DFT results

Calculations on fluorine interstitial close to the amorphous HfO2/amorphous InGa3Zn2O8 interface (5.4 Å inside a-InGa3Zn2O8 from interface 1, coordinated by 1 Ga (q = +1) or 2 Zn (q = -1)) with TASK (remark: one site in one model; the glass itself may hold the carrier; includes a wider rearrangement of the stack; involves a charge at which the stack's own anions bond to each other; the defect moves or rebonds away from this site; the same calculation in HSE06 missed its lab check) yield a thermodynamic transition level ε(+1/-1) relative to the valence band maximum of amorphous InGa3Zn2O8 of 0.61 eV.